Simulation summary

crystal	space group	case	observed	method	result
La2FeIrPd2Sb4	P4mm	1 + 1 superlattice	-	r²SCAN	density 9.351 g/cm³; mean distance to the nearest neighbour 2.742 Å; lattice constant a 4.598 Å; lattice constant c 10.30 Å; mean distance from Ir to its 5 nearest neighbours 2.628 Å; mean distance from Fe to its 5 nearest neighbours 2.517 Å
Sc2NiRuGa2	Pmma	2 + 2 superlattice	-	SevenNet-l3i5 (machine-learned potential)	formation energy -0.60 eV per atom
LaRhBN	No. 129	-	-	PBEsol	density of states within about 0.4 eV of the Fermi level 0.231 states/eV per atom
AlSb	P42/mnm	-	AlSb (sphalerite, F-43m): formation enthalpy = -12.44 kcal/mol (298 K, extrapolated from 800 K with constant ΔCp, solid-electrolyte emf)	PET-OMAD-S (machine-learned potential)	formation energy -0.05 eV per atom